Relaxed structures from a DFT study of these cases:
- an N vacancy with added 2 F near the interface of pseudomorphic Al0.25Ga0.75N on GaN(0001)
- an N vacancy near the interface of pseudomorphic Al0.25Ga0.75N on GaN(0001)

They can include metastable forms and reference structures, such as a clean host or a free molecule. Learned potentials proposed many of the starting structures, and made any amorphous part.

A periodic cell (Al20F2Ga140N159, charge +1), relaxed in r2SCAN:
321
Lattice="12.7344 0 0 0 11.0283 0 0 0 25.7721" pbc="T T T"
N -0.001 1.841 0.715
N 3.183 1.838 0.67
N 6.366 1.84 0.714
N 9.55 1.838 0.668
N 1.589 4.594 0.715
N 4.776 4.594 0.715
N 7.956 4.594 0.714
N 11.144 4.594 0.715
N -0.001 7.352 0.669
N 3.183 7.354 0.715
N 6.366 7.353 0.669
N 9.55 7.354 0.714
N 1.593 10.109 0.716
N 4.773 10.108 0.716
N 7.959 10.108 0.713
N 11.14 10.109 0.713
Ga 1.596 0.923 1.338
Ga 4.769 0.922 1.337
Ga 7.962 0.922 1.334
Ga 11.136 0.922 1.335
Ga -0.001 3.676 1.349
Ga 3.182 3.671 1.337
Ga 6.365 3.676 1.347
Ga 9.549 3.67 1.335
Ga 1.586 6.436 1.336
Ga 4.779 6.437 1.336
Ga 7.952 6.437 1.334
Ga 11.146 6.436 1.336
Ga 3.183 9.19 1.349
Ga 6.366 9.185 1.338
Ga 9.549 9.191 1.345
Ga 12.733 9.185 1.334
N 1.589 0.922 3.294
N 4.769 0.921 3.293
N 7.954 0.921 3.289
N 11.137 0.921 3.291
N 3.178 3.676 3.293
N 6.36 3.676 3.298
N 9.545 3.676 3.291
N 12.73 3.677 3.302
N 1.587 6.435 3.292
N 4.772 6.436 3.292
N 7.95 6.437 3.288
N 11.139 6.437 3.292
N 3.18 9.191 3.3
N 6.362 9.19 3.293
N 9.545 9.194 3.296
N 12.73 9.191 3.289
Ga 3.18 1.84 3.927
Ga 6.362 1.838 3.924
Ga 9.544 1.837 3.92
Ga 12.73 1.838 3.925
Ga 1.588 4.597 3.925
Ga 4.769 4.598 3.924
Ga 7.951 4.599 3.917
Ga 11.136 4.597 3.922
Ga 3.18 7.353 3.924
Ga 6.361 7.355 3.928
Ga 9.542 7.356 3.917
Ga 12.732 7.356 3.921
Ga 1.587 10.11 3.923
Ga 4.771 10.112 3.926
Ga 7.952 10.112 3.924
Ga 11.139 10.11 3.921
N 3.179 1.841 5.883
N 6.359 1.84 5.882
N 9.54 1.835 5.873
N 12.727 1.839 5.886
N 1.584 4.598 5.887
N 4.765 4.599 5.882
N 7.943 4.601 5.872
N 11.132 4.599 5.884
N 3.177 7.355 5.883
N 6.357 7.356 5.883
N 9.536 7.36 5.872
N 12.732 7.359 5.876
N 1.586 10.11 5.881
N 4.768 10.113 5.885
N 7.949 10.114 5.882
N 11.135 10.109 5.878
Ga 1.59 0.917 6.505
Ga 4.769 0.921 6.516
Ga 7.948 0.921 6.513
Ga 11.128 0.917 6.502
Ga 3.178 3.677 6.51
Ga 6.356 3.678 6.51
Ga 9.528 3.674 6.487
Ga 12.726 3.678 6.506
Ga 1.585 6.44 6.507
Ga 4.768 6.436 6.513
Ga 7.949 6.437 6.507
Ga 11.132 6.451 6.487
Ga 3.178 9.192 6.514
Ga 6.359 9.194 6.514
Ga 9.54 9.196 6.51
Ga 12.727 9.195 6.511
N 9.513 3.67 8.438
N 11.127 6.468 8.437
N 1.593 0.914 8.464
N 4.765 0.923 8.475
N 7.947 0.924 8.473
N 11.123 0.915 8.461
N 3.175 3.677 8.473
N 6.349 3.678 8.47
N 12.717 3.68 8.486
N 1.583 6.441 8.471
N 4.765 6.437 8.472
N 7.946 6.439 8.465
N 3.177 9.191 8.477
N 6.357 9.195 8.473
N 9.537 9.2 8.472
N 12.725 9.196 8.472
Ga 11.081 4.63 9.006
Ga 3.177 1.84 9.107
Ga 6.356 1.84 9.105
Ga 9.538 1.843 9.098
Ga 12.725 1.806 9.056
Ga 1.597 4.608 9.075
Ga 4.766 4.601 9.103
Ga 7.938 4.602 9.093
Ga 3.179 7.354 9.106
Ga 6.356 7.358 9.101
Ga 9.532 7.364 9.093
Ga 12.723 7.359 9.094
Ga 1.585 10.106 9.103
Ga 4.769 10.114 9.106
Ga 7.945 10.117 9.104
Ga 11.131 10.109 9.104
N 11.054 4.65 10.938
N 12.729 1.815 11.03
N 3.172 1.843 11.07
N 6.357 1.838 11.066
N 9.548 1.848 11.063
N 1.573 4.593 11.077
N 4.756 4.602 11.06
N 7.933 4.606 11.051
N 3.171 7.343 11.07
N 6.354 7.36 11.059
N 9.53 7.365 11.056
N 12.727 7.351 11.059
N 1.581 10.106 11.064
N 4.769 10.115 11.066
N 7.946 10.12 11.064
N 11.139 10.115 11.069
Ga 12.654 3.69 11.333
Ga 1.59 0.912 11.697
Ga 4.768 0.922 11.709
Ga 7.951 0.926 11.703
Ga 11.133 0.924 11.699
Ga 3.182 3.675 11.709
Ga 6.352 3.678 11.682
Ga 9.518 3.688 11.683
Ga 1.579 6.435 11.701
Ga 4.772 6.436 11.703
Ga 7.941 6.44 11.694
Ga 11.121 6.447 11.663
Ga 3.18 9.189 11.683
Ga 6.36 9.195 11.703
Ga 9.536 9.2 11.683
Ga 12.726 9.188 11.703
F 11.89 3.586 13.077
N 6.369 3.661 13.629
N 11.162 6.451 13.642
N 3.203 9.181 13.633
N 9.539 9.189 13.634
N 1.645 0.872 13.66
N 4.739 0.939 13.671
N 7.987 0.93 13.665
N 11.106 0.919 13.673
N 9.436 3.64 13.662
N 3.277 3.652 13.666
N 1.57 6.446 13.674
N 4.817 6.452 13.67
N 7.918 6.455 13.662
N 12.732 9.13 13.67
N 6.366 9.161 13.666
Al 3.182 1.843 14.286
Ga 6.366 1.832 14.287
Al 9.533 1.837 14.278
Ga 4.847 4.599 14.295
Ga 7.899 4.604 14.296
Ga 10.894 4.685 14.309
Al 12.732 7.333 14.286
Ga 3.222 7.38 14.297
Al 6.37 7.366 14.275
Ga 9.526 7.37 14.281
Ga 1.615 10.052 14.29
Ga 4.783 10.118 14.289
Ga 7.952 10.112 14.288
Ga 11.125 10.069 14.292
Ga 0.019 1.55 14.406
F 0.778 3.303 14.418
Ga 1.938 4.754 14.456
N 3.181 1.845 16.18
N 9.556 1.827 16.169
N 6.374 1.874 16.243
N 7.943 4.575 16.25
N 11.207 4.553 16.193
N 0.015 7.344 16.174
N 3.207 7.398 16.248
N 6.379 7.353 16.168
N 9.565 7.371 16.235
N 1.634 10.074 16.246
N 4.753 10.096 16.244
N 7.998 10.084 16.243
N 11.11 10.071 16.244
N 12.721 1.794 16.311
N 1.651 4.646 16.348
N 4.838 4.579 16.252
Al 0.056 3.655 16.8
Ga 1.624 0.894 16.892
Ga 4.777 0.924 16.857
Ga 7.965 0.914 16.856
Ga 11.111 0.889 16.897
Ga 9.56 3.649 16.858
Ga 3.239 3.662 16.911
Al 6.388 3.671 16.863
Ga 4.801 6.438 16.865
Ga 7.96 6.433 16.858
Ga 11.168 6.431 16.856
Ga 1.611 6.487 16.918
Ga 0.004 9.179 16.861
Al 3.203 9.194 16.86
Ga 6.374 9.183 16.856
Al 9.552 9.175 16.852
N 0.018 3.671 18.704
N 6.381 3.672 18.747
N 3.194 9.189 18.746
N 9.557 9.18 18.738
N 1.641 0.929 18.831
N 4.752 0.936 18.81
N 7.998 0.934 18.807
N 11.106 0.926 18.833
N 3.208 3.63 18.844
N 9.567 3.633 18.802
N 7.935 6.448 18.808
N 11.188 6.442 18.8
N 1.571 6.468 18.849
N 4.819 6.45 18.815
N 0.005 9.149 18.811
N 6.374 9.149 18.808
Ga 0.007 1.843 19.413
Al 3.199 1.829 19.437
Ga 6.376 1.84 19.424
Al 9.553 1.833 19.425
Ga 1.596 4.59 19.416
Ga 4.802 4.593 19.437
Ga 7.967 4.589 19.42
Ga 11.17 4.58 19.411
Al 0.004 7.354 19.431
Ga 3.203 7.364 19.44
Al 6.378 7.351 19.419
Ga 9.559 7.35 19.419
Ga 1.606 10.096 19.432
Ga 4.78 10.105 19.423
Ga 7.972 10.101 19.419
Ga 11.14 10.095 19.431
N 3.192 1.833 21.316
N 9.553 1.838 21.306
N 0.001 7.351 21.311
N 6.375 7.351 21.303
N 0.006 1.875 21.367
N 6.373 1.873 21.375
N 1.564 4.573 21.37
N 4.819 4.576 21.383
N 7.935 4.574 21.371
N 11.185 4.572 21.364
N 3.194 7.39 21.386
N 9.558 7.386 21.37
N 1.629 10.085 21.381
N 4.749 10.088 21.375
N 7.998 10.088 21.371
N 11.114 10.085 21.379
Ga 1.602 0.92 21.982
Ga 4.777 0.919 21.987
Ga 7.97 0.92 21.982
Ga 11.141 0.922 21.978
Al 0.007 3.673 21.98
Ga 3.19 3.667 21.982
Al 6.376 3.673 21.984
Ga 9.559 3.667 21.98
Ga 1.59 6.434 21.98
Ga 4.792 6.437 21.988
Ga 7.959 6.434 21.98
Ga 11.153 6.431 21.982
Ga 0.004 9.18 21.988
Al 3.191 9.19 21.988
Ga 6.373 9.181 21.981
Al 9.555 9.186 21.982
N 1.628 0.938 23.934
N 4.744 0.938 23.937
N 7.997 0.937 23.933
N 11.111 0.938 23.931
N 3.186 3.636 23.934
N 9.555 3.636 23.931
N 0.003 3.675 23.869
N 6.372 3.675 23.872
N 1.56 6.452 23.933
N 4.814 6.453 23.938
N 7.927 6.452 23.932
N 11.179 6.45 23.933
N 0.002 9.149 23.938
N 6.37 9.149 23.933
N 3.187 9.191 23.875
N 9.552 9.188 23.87
Ga 0.002 1.842 24.536
Al 3.185 1.837 24.545
Ga 6.37 1.841 24.537
Al 9.553 1.837 24.543
Ga 1.59 4.592 24.536
Ga 4.782 4.592 24.537
Ga 7.959 4.592 24.536
Ga 11.15 4.591 24.537
Al 0.002 7.35 24.545
Ga 3.186 7.356 24.537
Al 6.37 7.352 24.546
Ga 9.553 7.355 24.536
Ga 1.598 10.107 24.539
Ga 4.775 10.106 24.539
Ga 7.965 10.105 24.536
Ga 11.14 10.107 24.535

A periodic cell (Al20F2Ga140N159, charge +1), relaxed in r2SCAN:
321
Lattice="12.7344 0 0 0 11.0283 0 0 0 25.7721" pbc="T T T"
N 3.182 1.838 0.668
N 6.366 1.84 0.715
N 9.549 1.838 0.67
N 12.732 1.84 0.715
N 1.588 4.594 0.715
N 4.775 4.594 0.714
N 7.956 4.594 0.715
N 11.143 4.594 0.715
N 3.181 7.354 0.714
N 6.365 7.353 0.669
N 9.549 7.354 0.715
N 12.732 7.351 0.67
N 1.592 10.109 0.713
N 4.773 10.108 0.713
N 7.958 10.108 0.716
N 11.139 10.109 0.716
Ga 1.595 0.922 1.335
Ga 4.769 0.921 1.335
Ga 7.962 0.922 1.337
Ga 11.136 0.922 1.338
Ga 3.182 3.67 1.335
Ga 6.366 3.676 1.347
Ga 9.549 3.67 1.337
Ga 12.732 3.676 1.349
Ga 1.585 6.436 1.336
Ga 4.78 6.437 1.334
Ga 7.952 6.436 1.336
Ga 11.145 6.436 1.336
Ga 3.183 9.191 1.346
Ga 6.365 9.184 1.338
Ga 9.549 9.19 1.349
Ga 12.733 9.185 1.334
N 1.594 0.921 3.291
N 4.777 0.92 3.289
N 7.963 0.921 3.293
N 11.142 0.921 3.295
N 0.002 3.677 3.302
N 3.186 3.675 3.292
N 6.371 3.676 3.298
N 9.553 3.675 3.294
N 1.592 6.436 3.292
N 4.781 6.437 3.288
N 7.959 6.435 3.292
N 11.145 6.434 3.292
N 0.001 9.191 3.289
N 3.186 9.194 3.296
N 6.369 9.19 3.293
N 9.552 9.191 3.301
Ga 0.002 1.838 3.925
Ga 3.188 1.837 3.92
Ga 6.37 1.838 3.925
Ga 9.551 1.839 3.927
Ga 1.596 4.597 3.922
Ga 4.781 4.599 3.918
Ga 7.962 4.597 3.924
Ga 11.143 4.597 3.925
Ga 0 7.356 3.921
Ga 3.189 7.355 3.917
Ga 6.37 7.354 3.928
Ga 9.552 7.353 3.925
Ga 1.593 10.11 3.921
Ga 4.779 10.112 3.924
Ga 7.96 10.111 3.927
Ga 11.145 10.11 3.923
N 0.005 1.838 5.887
N 3.192 1.835 5.873
N 6.373 1.84 5.882
N 9.553 1.841 5.883
N 1.6 4.599 5.884
N 4.789 4.601 5.872
N 7.967 4.599 5.882
N 11.148 4.598 5.887
N 0 7.359 5.876
N 3.196 7.36 5.872
N 6.375 7.356 5.883
N 9.555 7.354 5.883
N 1.597 10.109 5.878
N 4.783 10.113 5.882
N 7.964 10.113 5.885
N 11.146 10.109 5.881
Ga 1.603 0.917 6.502
Ga 4.783 0.921 6.513
Ga 7.963 0.921 6.516
Ga 11.141 0.917 6.505
Ga 0.006 3.678 6.507
Ga 3.203 3.673 6.488
Ga 6.376 3.678 6.51
Ga 9.553 3.677 6.51
Ga 4.783 6.437 6.507
Ga 7.964 6.436 6.514
Ga 11.146 6.439 6.507
Ga 1.6 6.451 6.487
Ga 0.004 9.195 6.511
Ga 3.192 9.195 6.51
Ga 6.373 9.194 6.514
Ga 9.553 9.192 6.515
N 3.219 3.67 8.438
N 1.604 6.468 8.437
N 1.609 0.915 8.461
N 4.784 0.924 8.473
N 7.967 0.922 8.476
N 11.138 0.913 8.464
N 0.015 3.68 8.486
N 6.382 3.677 8.47
N 9.556 3.677 8.473
N 4.785 6.438 8.465
N 7.966 6.436 8.472
N 11.149 6.44 8.471
N 0.006 9.196 8.472
N 3.194 9.2 8.472
N 6.374 9.195 8.473
N 9.554 9.19 8.477
Ga 1.651 4.63 9.006
Ga 0.007 1.806 9.056
Ga 3.194 1.843 9.098
Ga 6.375 1.84 9.105
Ga 9.555 1.839 9.107
Ga 4.794 4.601 9.093
Ga 7.966 4.601 9.103
Ga 11.134 4.608 9.075
Ga 0.009 7.358 9.094
Ga 3.2 7.364 9.094
Ga 6.375 7.358 9.102
Ga 9.553 7.354 9.106
Ga 1.6 10.109 9.104
Ga 4.786 10.117 9.105
Ga 7.962 10.114 9.107
Ga 11.147 10.105 9.103
N 1.677 4.649 10.939
N 0.003 1.814 11.03
N 3.184 1.848 11.063
N 6.375 1.838 11.066
N 9.56 1.843 11.071
N 4.798 4.606 11.051
N 7.976 4.602 11.061
N 11.159 4.593 11.077
N 9.561 7.343 11.07
N 0.005 7.35 11.059
N 3.201 7.364 11.056
N 6.378 7.36 11.059
N 1.593 10.114 11.069
N 4.785 10.12 11.064
N 7.963 10.115 11.066
N 11.15 10.106 11.064
Ga 0.077 3.69 11.333
Ga 1.599 0.924 11.7
Ga 4.78 0.925 11.703
Ga 7.964 0.921 11.709
Ga 11.141 0.912 11.697
Ga 3.213 3.688 11.684
Ga 6.38 3.678 11.682
Ga 9.55 3.675 11.71
Ga 1.61 6.447 11.663
Ga 4.79 6.44 11.695
Ga 7.959 6.436 11.703
Ga 11.153 6.435 11.701
Ga 0.005 9.188 11.703
Ga 3.195 9.199 11.683
Ga 6.372 9.195 11.703
Ga 9.551 9.189 11.683
F 0.841 3.586 13.077
N 6.362 3.66 13.629
N 1.569 6.45 13.642
N 3.192 9.188 13.634
N 9.528 9.18 13.633
N 1.625 0.918 13.673
N 4.744 0.93 13.666
N 7.993 0.939 13.671
N 11.087 0.871 13.66
N 3.296 3.639 13.662
N 9.454 3.652 13.666
N 11.161 6.445 13.674
N 4.813 6.455 13.662
N 7.914 6.452 13.67
N -0.001 9.13 13.67
N 6.365 9.16 13.666
Al 3.199 1.837 14.279
Ga 6.366 1.832 14.287
Al 9.55 1.842 14.287
Ga 4.833 4.604 14.296
Ga 7.884 4.599 14.295
Ga 1.837 4.684 14.31
Al 0 7.333 14.286
Ga 3.206 7.369 14.281
Al 6.361 7.366 14.275
Ga 9.509 7.38 14.297
Ga 1.606 10.069 14.292
Ga 4.779 10.111 14.289
Ga 7.949 10.118 14.289
Ga 11.116 10.052 14.29
Ga 12.713 1.55 14.407
F 11.954 3.303 14.419
Ga 10.794 4.753 14.457
N 3.175 1.826 16.17
N 9.551 1.844 16.18
N 6.358 1.873 16.243
N 1.525 4.552 16.194
N 4.789 4.575 16.25
N 12.717 7.344 16.174
N 3.167 7.371 16.235
N 6.352 7.353 16.168
N 9.525 7.398 16.249
N 1.621 10.071 16.245
N 4.734 10.084 16.243
N 7.978 10.096 16.244
N 11.097 10.073 16.246
N 0.011 1.794 16.311
N 7.893 4.579 16.252
N 11.08 4.646 16.348
Al 12.675 3.655 16.8
Ga 1.62 0.889 16.897
Ga 4.766 0.914 16.856
Ga 7.954 0.923 16.857
Ga 11.108 0.894 16.892
Ga 3.171 3.649 16.859
Al 6.343 3.67 16.863
Ga 9.493 3.661 16.911
Ga 1.563 6.43 16.856
Ga 4.772 6.433 16.858
Ga 7.931 6.437 16.865
Ga 11.12 6.487 16.918
Al 3.179 9.174 16.853
Ga 6.357 9.182 16.857
Al 9.528 9.193 16.86
Ga 12.727 9.178 16.861
N 6.35 3.672 18.747
N 12.713 3.67 18.705
N 3.174 9.18 18.739
N 9.537 9.189 18.746
N 1.625 0.926 18.834
N 4.733 0.933 18.808
N 7.979 0.936 18.81
N 11.091 0.928 18.831
N 3.164 3.633 18.802
N 9.523 3.63 18.844
N 1.543 6.441 18.801
N 4.796 6.448 18.808
N 7.913 6.45 18.815
N 11.161 6.468 18.849
N 6.356 9.149 18.808
N 12.726 9.149 18.812
Al 3.179 1.833 19.425
Ga 6.356 1.84 19.424
Al 9.533 1.829 19.438
Ga 12.724 1.843 19.413
Ga 1.561 4.58 19.411
Ga 4.764 4.589 19.42
Ga 7.929 4.592 19.437
Ga 11.136 4.59 19.416
Ga 3.172 7.35 19.419
Al 6.354 7.351 19.42
Ga 9.529 7.364 19.44
Al 12.728 7.354 19.432
Ga 1.591 10.094 19.431
Ga 4.759 10.1 19.419
Ga 7.951 10.105 19.423
Ga 11.126 10.095 19.432
N 3.178 1.837 21.306
N 9.54 1.833 21.316
N 6.357 7.35 21.304
N 12.73 7.351 21.311
N 6.358 1.873 21.375
N 12.726 1.875 21.367
N 1.546 4.571 21.364
N 4.796 4.573 21.371
N 7.913 4.576 21.384
N 11.167 4.573 21.37
N 3.173 7.385 21.37
N 9.538 7.39 21.386
N 1.617 10.085 21.379
N 4.733 10.087 21.372
N 7.982 10.088 21.375
N 11.102 10.084 21.381
Ga 1.59 0.922 21.978
Ga 4.761 0.919 21.982
Ga 7.955 0.919 21.987
Ga 11.13 0.92 21.983
Ga 3.172 3.667 21.98
Al 6.355 3.673 21.984
Ga 9.541 3.667 21.982
Al 12.724 3.673 21.98
Ga 1.578 6.431 21.982
Ga 4.773 6.434 21.98
Ga 7.94 6.436 21.989
Ga 11.141 6.434 21.981
Al 3.176 9.185 21.982
Ga 6.358 9.18 21.981
Al 9.541 9.19 21.988
Ga 12.727 9.179 21.989
N 1.621 0.938 23.931
N 4.735 0.937 23.933
N 7.987 0.937 23.937
N 11.104 0.938 23.934
N 3.176 3.635 23.932
N 9.545 3.635 23.934
N 6.36 3.674 23.872
N 12.728 3.674 23.869
N 1.552 6.45 23.933
N 4.804 6.452 23.932
N 7.917 6.452 23.938
N 11.172 6.452 23.933
N 6.362 9.149 23.933
N 12.729 9.148 23.938
N 3.179 9.187 23.87
N 9.544 9.19 23.875
Al 3.178 1.837 24.543
Ga 6.361 1.841 24.538
Al 9.546 1.837 24.545
Ga 12.73 1.841 24.537
Ga 1.582 4.59 24.537
Ga 4.773 4.592 24.536
Ga 7.949 4.591 24.537
Ga 11.141 4.591 24.537
Al 12.729 7.35 24.545
Ga 3.178 7.354 24.536
Al 6.361 7.352 24.546
Ga 9.546 7.355 24.538
Ga 1.592 10.106 24.535
Ga 4.767 10.105 24.536
Ga 7.956 10.106 24.539
Ga 11.133 10.107 24.539

A periodic cell (Al20F2Ga140N159, charge +1), relaxed in r2SCAN:
321
Lattice="12.7344 0 0 0 11.0283 0 0 0 25.7721" pbc="T T T"
N 0 1.841 0.717
N 3.184 1.839 0.67
N 6.367 1.841 0.716
N 9.551 1.839 0.671
N 1.59 4.595 0.716
N 4.777 4.595 0.716
N 7.958 4.595 0.717
N 11.145 4.595 0.716
N 0 7.352 0.669
N 3.183 7.354 0.716
N 6.367 7.353 0.673
N 9.551 7.354 0.716
N 1.594 10.109 0.715
N 4.774 10.109 0.715
N 7.96 10.109 0.716
N 11.141 10.109 0.716
Ga 1.597 0.922 1.337
Ga 4.771 0.922 1.337
Ga 7.964 0.922 1.337
Ga 11.137 0.923 1.338
Ga 3.184 3.671 1.338
Ga 6.367 3.676 1.35
Ga 9.551 3.671 1.338
Ga 1.587 6.436 1.338
Ga 4.781 6.437 1.338
Ga 7.954 6.437 1.339
Ga 11.148 6.436 1.338
Ga 0 9.184 1.335
Ga 3.185 9.19 1.348
Ga 6.367 9.185 1.339
Ga 9.55 9.19 1.349
Ga 0 3.677 1.351
N 1.594 0.916 3.294
N 4.776 0.916 3.292
N 7.96 0.917 3.293
N 11.141 0.917 3.295
N 0.001 3.673 3.304
N 3.185 3.672 3.294
N 6.369 3.673 3.301
N 9.552 3.673 3.294
N 1.591 6.431 3.295
N 4.779 6.431 3.293
N 7.957 6.431 3.295
N 11.144 6.43 3.295
N 0.001 9.183 3.289
N 3.186 9.187 3.299
N 6.368 9.185 3.295
N 9.549 9.186 3.3
Ga 0.001 1.833 3.925
Ga 3.188 1.835 3.923
Ga 6.368 1.834 3.927
Ga 9.548 1.836 3.925
Ga 1.594 4.592 3.926
Ga 4.777 4.593 3.925
Ga 7.96 4.593 3.927
Ga 11.142 4.592 3.927
Ga 0 7.348 3.927
Ga 3.187 7.348 3.924
Ga 6.368 7.35 3.931
Ga 9.55 7.347 3.927
Ga 1.592 10.102 3.92
Ga 4.778 10.107 3.926
Ga 7.959 10.107 3.926
Ga 11.144 10.102 3.92
N 0.002 1.828 5.887
N 3.191 1.831 5.876
N 6.368 1.833 5.885
N 9.546 1.834 5.879
N 1.595 4.589 5.888
N 4.78 4.59 5.882
N 7.96 4.59 5.885
N 11.144 4.589 5.889
N 0 7.345 5.883
N 3.189 7.345 5.881
N 6.369 7.347 5.887
N 9.551 7.344 5.885
N 1.594 10.094 5.875
N 4.778 10.104 5.883
N 7.96 10.104 5.884
N 11.143 10.095 5.875
Ga 1.605 0.903 6.492
Ga 4.779 0.912 6.515
Ga 7.957 0.913 6.514
Ga 11.132 0.903 6.491
Ga 0.002 3.669 6.51
Ga 3.192 3.667 6.505
Ga 6.37 3.67 6.516
Ga 9.549 3.669 6.511
Ga 1.595 6.433 6.506
Ga 4.779 6.426 6.515
Ga 7.959 6.427 6.516
Ga 11.143 6.429 6.513
Ga 0.001 9.182 6.51
Ga 3.189 9.182 6.511
Ga 6.369 9.185 6.516
Ga 9.549 9.182 6.513
N 1.615 0.89 8.443
N 11.12 0.891 8.442
N 4.779 0.913 8.475
N 7.958 0.913 8.473
N 0.005 3.661 8.489
N 3.197 3.663 8.464
N 6.372 3.668 8.479
N 9.55 3.667 8.475
N 1.596 6.436 8.464
N 4.78 6.422 8.473
N 7.958 6.424 8.475
N 11.142 6.428 8.476
N 0.001 9.178 8.47
N 3.192 9.179 8.471
N 6.369 9.183 8.473
N 9.546 9.179 8.473
Ga 0.001 1.771 9.014
Ga 3.186 1.826 9.101
Ga 6.369 1.829 9.107
Ga 9.55 1.827 9.097
Ga 1.623 4.603 9.061
Ga 4.782 4.588 9.107
Ga 7.959 4.59 9.109
Ga 11.13 4.595 9.081
Ga 0.002 7.343 9.106
Ga 3.194 7.345 9.102
Ga 6.369 7.347 9.105
Ga 9.545 7.345 9.105
Ga 1.598 10.088 9.098
Ga 4.781 10.104 9.105
Ga 7.957 10.104 9.104
Ga 11.141 10.09 9.098
N 12.733 1.737 10.948
N 1.615 4.6 11.035
N 3.178 1.83 11.066
N 6.37 1.831 11.066
N 9.556 1.835 11.062
N 4.775 4.588 11.069
N 7.971 4.592 11.073
N 11.155 4.582 11.086
N 0 7.334 11.07
N 3.193 7.337 11.06
N 6.369 7.349 11.064
N 9.547 7.341 11.064
N 1.597 10.078 11.057
N 4.782 10.109 11.065
N 7.956 10.111 11.063
N 11.144 10.087 11.06
Ga 0.029 3.601 11.352
Ga 1.6 0.882 11.689
Ga 4.778 0.915 11.704
Ga 7.961 0.918 11.704
Ga 11.14 0.896 11.667
Ga 3.186 3.665 11.702
Ga 6.371 3.669 11.686
Ga 9.554 3.666 11.703
Ga 1.6 6.435 11.697
Ga 4.783 6.427 11.704
Ga 7.955 6.432 11.706
Ga 11.137 6.439 11.712
Ga 0.004 9.174 11.704
Ga 3.197 9.177 11.685
Ga 6.369 9.188 11.704
Ga 9.543 9.186 11.682
F 0.536 2.973 13.091
N 11.12 0.933 13.645
N 6.369 3.673 13.636
N 3.228 9.181 13.633
N 9.527 9.239 13.632
N 1.691 0.816 13.668
N 4.761 0.947 13.667
N 8.003 0.964 13.667
N 3.198 3.64 13.675
N 9.549 3.656 13.674
N 4.821 6.443 13.669
N 1.607 6.505 13.66
N 7.917 6.46 13.672
N 11.092 6.551 13.668
N 0.001 9.14 13.671
N 6.374 9.165 13.668
Ga 0.055 1.563 14.313
Al 3.195 1.819 14.28
Ga 6.375 1.844 14.293
Al 9.564 1.849 14.286
Ga 4.808 4.595 14.296
Ga 7.914 4.607 14.297
F 12.652 4.578 14.338
Al 12.725 7.339 14.284
Ga 3.232 7.382 14.291
Al 6.364 7.366 14.278
Ga 9.489 7.438 14.295
Ga 1.631 10.027 14.297
Ga 4.79 10.123 14.289
Ga 7.947 10.144 14.29
Ga 11.134 10.085 14.283
Ga 1.82 4.75 14.396
Ga 10.82 4.831 14.453
N 3.189 1.847 16.171
N 0.007 1.909 16.195
N 6.368 1.887 16.247
N 9.55 1.855 16.175
N 4.811 4.587 16.249
N 7.912 4.591 16.249
N 12.728 7.35 16.178
N 3.191 7.404 16.248
N 6.363 7.365 16.171
N 4.746 10.103 16.244
N 7.985 10.111 16.244
N 11.113 10.11 16.239
N 1.619 4.602 16.298
N 11.078 4.622 16.339
N 9.533 7.421 16.252
N 1.624 10.092 16.252
Al 12.721 3.728 16.806
Ga 1.614 0.932 16.859
Ga 4.776 0.928 16.859
Ga 7.96 0.934 16.861
Ga 11.13 0.942 16.857
Ga 3.212 3.665 16.894
Al 6.361 3.685 16.862
Ga 9.501 3.667 16.915
Ga 4.784 6.447 16.864
Ga 1.594 6.471 16.888
Ga 7.943 6.454 16.865
Ga 11.127 6.49 16.908
Al 3.192 9.202 16.861
Ga 6.367 9.195 16.858
Al 9.542 9.219 16.858
Ga 12.733 9.191 16.858
N 6.364 3.687 18.747
N 12.728 3.693 18.707
N 3.184 9.202 18.746
N 9.549 9.208 18.744
N 4.742 0.947 18.81
N 7.99 0.949 18.812
N 1.621 0.952 18.803
N 11.112 0.955 18.802
N 3.189 3.643 18.832
N 9.533 3.642 18.847
N 1.557 6.471 18.828
N 4.807 6.461 18.814
N 7.924 6.463 18.815
N 11.17 6.478 18.841
N 6.367 9.162 18.81
N 12.732 9.165 18.809
Al 3.185 1.843 19.426
Al 9.546 1.842 19.432
Ga -0.001 1.867 19.413
Ga 6.366 1.855 19.425
Ga 1.581 4.6 19.415
Ga 4.783 4.603 19.434
Ga 7.941 4.606 19.44
Ga 11.145 4.603 19.418
Al -0.001 7.371 19.436
Ga 3.187 7.372 19.431
Al 6.365 7.363 19.422
Ga 9.541 7.379 19.435
Ga 1.596 10.117 19.42
Ga 4.771 10.116 19.424
Ga 7.961 10.118 19.424
Ga 11.137 10.12 19.422
N 3.182 1.842 21.307
N 9.551 1.841 21.311
N 0 7.363 21.315
N 6.365 7.36 21.306
N -0.001 1.887 21.365
N 6.366 1.884 21.377
N 1.555 4.583 21.369
N 4.808 4.585 21.382
N 7.922 4.586 21.386
N 11.175 4.584 21.371
N 3.184 7.398 21.379
N 9.546 7.401 21.383
N 1.623 10.1 21.371
N 4.742 10.098 21.375
N 7.99 10.098 21.375
N 11.109 10.1 21.373
Ga 1.596 0.931 21.981
Ga 4.768 0.929 21.984
Ga 7.963 0.929 21.986
Ga 11.138 0.931 21.983
Ga 3.18 3.675 21.98
Al 6.365 3.683 21.989
Ga 9.55 3.676 21.982
Al 12.733 3.685 21.982
Ga 1.585 6.443 21.983
Ga 4.782 6.446 21.987
Ga 7.949 6.447 21.989
Ga 11.147 6.445 21.983
Ga -0.001 9.193 21.985
Al 3.182 9.199 21.983
Ga 6.366 9.19 21.984
Al 9.55 9.201 21.985
N 1.625 0.944 23.933
N 4.74 0.943 23.935
N 7.993 0.943 23.937
N 11.109 0.944 23.934
N 3.182 3.64 23.933
N 9.55 3.64 23.934
N -0.001 3.68 23.87
N 6.366 3.68 23.876
N 1.557 6.456 23.934
N 4.81 6.458 23.938
N 7.923 6.458 23.939
N 11.176 6.457 23.934
N -0.001 9.155 23.936
N 3.182 9.195 23.871
N 6.367 9.154 23.935
N 9.551 9.196 23.873
Ga 0 1.848 24.539
Al 3.183 1.842 24.545
Ga 6.366 1.846 24.54
Al 9.551 1.842 24.546
Ga 1.587 4.596 24.538
Ga 4.778 4.597 24.538
Ga 7.955 4.597 24.539
Ga 11.146 4.597 24.538
Al 0 7.356 24.545
Ga 3.183 7.361 24.538
Al 6.367 7.357 24.549
Ga 9.551 7.362 24.538
Ga 1.595 10.112 24.538
Ga 4.771 10.111 24.538
Ga 7.962 10.111 24.539
Ga 11.138 10.112 24.539
